Computed values

Compound	Space group	Theory	Elastic stiffness constant C13 [GPa]	Elastic stiffness constant C33 [GPa]	Elastic stiffness constant C44 [GPa]	ν_VRH	vL (polycrystal) [km s⁻¹]	S-wave velocity of the polycrystalline material [km s⁻¹]
AuTi2	I4/mmm, tetragonal	HSE06	134.0	188.0	111.9	0.304	5.025	2.664